Compound; Space group; System; Theory; Surface energy per unit area [J/m^2]
Ba2MgMoO6; Fm-3m; (110) surface; r2SCAN; 1.10
Pd2HfGa(21-30) surface; No. 194; -; PBEsol; 1.88
Ba3Mg2Sc2As2O5(101) surface; No. 139; -; r2SCAN; 0.94
Hf15WO32(001) surface; No. 1; -; r2SCAN; 1.59
Ca4Fe14O25(0001) surface; No. 155; -; r2SCAN+U; 1.52
LiSn2O3(OH)3(001) surface; No. 31; -; r2SCAN+rVV10; 1.26
Ni(NO3)2(110) surface; No. 14; -; r2SCAN+U+rVV10; 0.48
RaPb2TeSe2(01-13) surface; No. 164; -; r2SCAN; 0.27
MnFe4Si3(010) surface; No. 38; -; r2SCAN; 2.07
CaYGaSe4(001) surface; No. 62; -; r2SCAN+rVV10; 0.69
Ca3GaO(110) surface; No. 221; -; r2SCAN; 1.05
Fe3CoAlSi3(0001) surface; No. 146; -; r2SCAN; 2.36
ScW2Mo; P4/nmm; (001) surface; r2SCAN; 0.81
V3Be2Si(131) surface; No. 63; -; r2SCAN; 3.00
Sc4Ru3Ga(100) surface; No. 229; -; r2SCAN; 1.79
As2S9(010) surface; No. 20; -; r2SCAN+rVV10; 0.12